DFT results

compound	space group	case	functional	remark	result
B-Ta$_{2}$O$_{5}$ (001) surface	-	8.1 Å slab	r2SCAN-L	doubtful: it includes the strain energy of another functional's geometry	surface energy 1.7 J/m2
Ni6Ge2Si	P-62m	(10-10) surface, 11.1 Å film	PBEsol	-	average nearest-neighbor distance 2.322 Å; film thickness t from the outermost nuclear positions 9.411 Å; minimum nearest-neighbour distance 2.263 Å
La$_{2}$Zn$_{4}$GaAl$_{3}$ intermetallic	P$\bar{4}$m2	neutral antisite zinc on the lanthanum sublattice (Zn$_{La}$), supercell size: 30 atoms	BEEF-vdW	-	near-Fermi-level density of states (DOS, window half-width ≈ 0.4 eV) 0.354 states/eV per atom
CrMn2Si	P4/mmm	neutral Cr-on-Mn antisite, 32-atom cell	PBEsol+DMFT	-	largest long-lived d-shell local moment in the paramagnetic state 0.256 μ_B; maximum instantaneous local moment of a d shell 1.909 μ_B
CoAu$_{2}$Cu$_{3}$Sn$_{6}$ intermetallic	P3m1	neutral gold vacancy defect (Vac$_{Au}$) (next to 1 Co, 1 Cu and 6 Sn), supercell size: 36 atoms	BEEF-vdW	-	near-Fermi-level density of states (DOS, window half-width ≈ 0.4 eV) 0.467 states/eV per atom
MnP-type PdSi	Pnma	Ti substituting for Pd, 1 in 16	PBEsol	-	near-Fermi-level density of states (DOS, window half-width ≈ 0.4 eV) 0.337 states/eV per atom
LaPdAuIn intermetallic	R3m	lithium on the gold site (Li$_{Au}$), 1/8 substitution	PBEsol	-	ΔE$_{sub}$ 0.6 eV
magnesium gallium telluride (MgGa$_{2}$Te$_{4}$)	R$\bar{3}$m	-	rVV10	-	K$_{0}$ 29 GPa
double perovskite Sr2AlTaO6	Fm-3m	Pd substituting for Al, 1 in 4	r2SCAN	-	a-axis lattice constant 7.855 Å; ⟨d⟩ from the doped site to its 6 NNs 2.028 Å; relative change in mean atomic volume 2.373 %
InB$_{4}$P$_{5}$	Cm	neutral antisite indium on the phosphorus sublattice (In$_{P}$) (next to 3 B), pure-element reservoirs, 30-atom supercell	r2SCAN	-	ΔE$_{f}$ 3.3 eV
KGeF$_{2}$Cl	P2$_{1}$/m	neutral fluorine vacancy defect (Vac$_{F}$), supercell size: 40 atoms	DD-PBE0	-	calculated E$_{gap}$ (HOMO-LUMO) 3.319 eV; total magnetization of the cell 1 μ_B; highest spin magnetic moment among all atomic sites 0.313 μ_B
Fe$_{4}$Co$_{4}$PtNi intermetallic	P4mm	chromium on the iron site (Cr$_{Fe}$) (site 1 of 4), 1/16 substitution	PBEsol	-	near-Fermi-level density of states (DOS, window half-width ≈ 0.4 eV) 0.883 states/eV per atom; spin polarization P close to the Fermi level -38.62 %; highest spin magnetic moment among all atomic sites 2.828 μ_B
triclinic Pb6SSeTe4	P1, triclinic	indium-on-lead substitution (next to 2 S and 4 Te), substituted fraction x = 1/18	PET-OMAD-S (machine-learned potential)	doubtful	ΔE$_{sub}$ 0.3 eV
Rb2O	-	(10-10) film, about 14 Å thick, with Cs for the outermost Rb	HSE06	-	calculated band-gap energy 1.1 eV
zinc aluminum gallium selenide (ZnAlGaSe$_{4}$)	Imma	-	LDA	-	cell volume per atom 21 Å³ per atom
Nb$_{2}$Ir$_{9}$Rh intermetallic	P4/mmm	cobalt on the rhodium site (Co$_{Rh}$), 1/4 substitution	r2SCAN	-	near-Fermi-level density of states (DOS, window half-width ≈ 0.4 eV) 0.706 states/eV per atom; spin polarization P close to the Fermi level -2.20 %; total magnetization of the cell 2.76 μ_B; highest spin magnetic moment among all atomic sites 2.135 μ_B